We ran r2SCAN+rVV10 on the (131) surface of Y6Bi5Se [C2/m] (ending in Y6Bi5Se over Y6Bi5Se) and found that its surface energy is 0.66 J/m2.
When a Heusler Rh2CuSn(110) slab [Fm-3m, No. 225] (terminated by Rh2CuSn over Rh2CuSn) is calculated with r²SCAN, the surface energy is 1.72 J/m2.